Simulation summary

Q: What does r2SCAN give for Cr2GeS4 [Fd-3m, no. 227]?
A: The electric field gradient Vzz at Cr is -1.24 ×10²¹ V/m², the electric field gradient asymmetry η at the chromium nucleus is 0.00, the absolute value of the nuclear quadrupole coupling constant of chromium is 4.49 MHz, the position of the highest-frequency peak in the chromium NQR spectrum is 2.25 MHz, the electric field gradient Vzz at Ge is 0.00 ×10²¹ V/m² and the electric field gradient Vzz at S is 6.85 ×10²¹ V/m².